1. ordered Cd$_{0.5}$Zn$_{0.5}$O [#31]: DFT (r2SCAN) minimum principal converse piezoelectric coefficient d with the field along the polar axis -22.9 pC/N, largest squared coupling factor of the thickness-shear mode 40.5 %, maximum effective transverse piezoelectric coefficient e$_{31}$,f 2.63 C/m2, maximum energy harvesting figure of merit e$_{31}$,f²/ε 47.8 GPa
2. ZnHfN2 [Pmc21]: DFT (PBEsol) minimum principal converse piezoelectric coefficient d with the field along the polar axis -15.6 pC/N, largest squared coupling factor of the thickness-shear mode 22.1 %, maximum effective transverse piezoelectric coefficient e$_{31}$,f 1.87 C/m2, maximum energy harvesting figure of merit e$_{31}$,f²/ε 24.7 GPa
3. LiSrPO$_4$ [#159]: DFT (r2SCAN) minimum principal converse piezoelectric coefficient d with the field along the polar axis 0.0 pC/N, largest squared coupling factor of the thickness-shear mode 2.0 %, maximum effective transverse piezoelectric coefficient e$_{31}$,f 0.29 C/m2, maximum energy harvesting figure of merit e$_{31}$,f²/ε 1.3 GPa
4. BaGa2O4 [P21]: DFT (r2SCAN) minimum principal converse piezoelectric coefficient d with the field along the polar axis -6.6 pC/N, largest squared coupling factor of the thickness-shear mode 3.9 %, maximum effective transverse piezoelectric coefficient e$_{31}$,f 0.69 C/m2, maximum energy harvesting figure of merit e$_{31}$,f²/ε 4.3 GPa
5. KNa5(PO4)2 [P21]: DFT (r2SCAN) minimum principal converse piezoelectric coefficient d with the field along the polar axis -12.3 pC/N, largest squared coupling factor of the thickness-shear mode 15.0 %, maximum effective transverse piezoelectric coefficient e$_{31}$,f 0.63 C/m2, maximum energy harvesting figure of merit e$_{31}$,f²/ε 8.4 GPa
6. ScGaO$_3$ [#33]: DFT (r2SCAN) minimum principal converse piezoelectric coefficient d with the field along the polar axis 0.2 pC/N, largest squared coupling factor of the thickness-shear mode 0.8 %, maximum effective transverse piezoelectric coefficient e$_{31}$,f 0.19 C/m2, maximum energy harvesting figure of merit e$_{31}$,f²/ε 0.3 GPa
7. BaTiO$_3$ [#36]: DFT (r2SCAN) minimum principal converse piezoelectric coefficient d with the field along the polar axis -38.7 pC/N, largest squared coupling factor of the thickness-shear mode 13.0 %, maximum effective transverse piezoelectric coefficient e$_{31}$,f 5.97 C/m2, maximum energy harvesting figure of merit e$_{31}$,f²/ε 25.4 GPa
8. Na$_2$MgTe$_2$ [#36]: DFT (r2SCAN) minimum principal converse piezoelectric coefficient d with the field along the polar axis -6.6 pC/N, largest squared coupling factor of the thickness-shear mode 3.7 %, maximum effective transverse piezoelectric coefficient e$_{31}$,f 0.22 C/m2, maximum energy harvesting figure of merit e$_{31}$,f²/ε 0.6 GPa
9. BaCdSiS$_4$ [#40]: r2SCAN+rVV10 minimum principal converse piezoelectric coefficient d with the field along the polar axis 1.0 pC/N, largest squared coupling factor of the thickness-shear mode 2.0 %, maximum effective transverse piezoelectric coefficient e$_{31}$,f 0.15 C/m2, maximum energy harvesting figure of merit e$_{31}$,f²/ε 0.3 GPa